Calculated properties

## in-plane Zr diffusion along the coincidence interface between Cu(111) and Si-terminated 3C-SiC(111), lattices matched 13:9 by surface cells, in-plane rotation 13.9°, SiC lattice strained to fit by -1.4% and -1.4%
r2SCAN results
remark: this method missed its lab check; an idealized interface; may depend on the cell's width
segregation energy from its most stable site in bulk Cu (negative if bound): -1.07 eV

## C transport along the Σ11 (332)/[1-10] symmetric tilt grain boundary in face-centred cubic Cu
r2SCAN results
remark: this method missed its lab check
segregation energy from its most stable site in bulk Cu (negative if bound): -0.93 eV

## B diffusion along the coincidence interface of Cu(111) with Ta-terminated WC-type TaN(0001), matched at 4:3 surface cells, rotated by 30°, TaN strained by -0.6% and -0.6%
r2SCAN results
remark: this method missed its lab check; an idealized interface
segregation energy from its most stable site in bulk Cu (negative if bound): -1.47 eV